First-principles data

a-InGaZnO₄ functionalized with OH at 6.9 groups/nm², In atom (in ClHInO; bonded to O and Cl, and to 3 O of the surface) of the adsorbed product of the step O-InCl2* + H2O → O-InCl(OH)* + HCl (earlier: InCl3 monomer binds at O-H and loses Cl as HCl), coverage 0.86 per nm² by r2SCAN on r2SCAN+rVV10 geometries (remark: one small patch, and a learned potential made the glass; the surface is metastable, as it has a lower form; the product may have lower forms) -> Bader effective charge of indium in the ground state 1.86 e, final-state Bader charge of In, including the core-hole charge 2.26 e, Bader electron gain ΔN of the adsorbate in response to core ionization (overestimates the transferred charge) 0.38